* Ni$_2$RhTi$_2$ (P4/mbm, tetragonal): r²SCAN unscreened Drude plasma energy 3.50 eV, smallest principal Drude plasma energy ħω_p 3.32 eV, energy of the lowest plasmon mode 10.76 eV, percentage of solar radiation absorbed by an opaque slab 40 %, T$_{lum}$ (film thickness 10 nm) 17 %, hyperbolic window width 0.00 eV
* Cu5AgAu2 (Pbam): r²SCAN ε$_2$^inter(0.5 eV) 68, ε$_2$^inter(0.75 eV) 31, ε$_2$^inter(1 eV) 12, ε$_2$^inter(1.25 eV) 5.1, ε$_2$^inter(1.5 eV) 2.6, ε$_2$^inter(2 eV) 6.9
* CuF$_{11}$Rh$_2$ (Iba2, orthorhombic): HSE06 calculated E$_{gap}$ 0.55 eV
* Ru$_3$W (P$\bar{6}$m2, hexagonal): r²SCAN ε$_2$^inter(0.5 eV) 100, ε$_2$^inter(0.75 eV) 61, ε$_2$^inter(1 eV) 45, ε$_2$^inter(1.25 eV) 41, ε$_2$^inter(1.5 eV) 46, ε$_2$^inter(2 eV) 42